Computed values

| Crystal | Case | Method | Remark | Activation barrier from the adsorbed reactant [eV] |
|---|---|---|---|---|
| the reaction SiH3N(CH3)2* → N(CH3)2* + SiH3* on Si-terminated tetragonal MoSi2(112) precovered with 1.8 C6H6 per nm² | 1.65 nm² cell | rev-vdW-DF2 | this method missed its lab check on clean surfaces' barriers; an adsorbed state may be short-lived; the barrier may be too high, as the path starts above the reactants' lowest state; the surface itself rearranges | 1.03 |
| the reaction Al(CH3)2ClF* → Al(CH3)2F* + Cl* on Al/Ru-terminated RuAl(110) | - | optB88-vdW//rev-vdW-DF2 | the same calculation in rev-vdW-DF2 missed its lab check; an adsorbate has partly split | 0.04 |